{"compound": "Li2IrN", "space_group": "Immm", "method": "r2SCAN with the coupling to phonons", "Sommerfeld constant γ from r2SCAN [mJ/(mol K²)]": 3.12}
{"compound": "In2Se2S", "space_group": "Cc", "method": "r2SCAN+rVV10", "decomposition energy (negative if stable) [meV per atom]": 34}